First-principles data

At the GGA-PBEsol level, Cu$_2$GaInSe$_4$ (space group I-4) shows a formation energy of -0.4 eV/atom. According to BLYP, LiScSTe (space group Pmm2) has a formation energy of -1.4 eV/atom. According to GGA-PBE, Ho$_2$MnGa$_{10}$ (space group I4/mmm) has a formation energy of -0.3 eV/atom. According to r²SCAN, RhAl3 (space group R-3m) has a formation energy of -0.4 eV/atom. According to GGA-PBE, MgDyCr (space group Pnma) has a formation energy of 0.3 eV/atom. At the r²SCAN level, Si2GeO6 (space group C222) shows a formation energy of -2.6 eV/atom. At the r²SCAN level, Ge3C (space group C2/m) (remark: doubtful: it includes the strain energy of another functional's geometry) shows a formation energy of 0.6 eV/atom. According to GGA-PBEsol, Ni$_2$InSb (space group Pmma) (remark: doubtful: it includes the strain energy of another functional's geometry) has a formation energy of -0.2 eV/atom.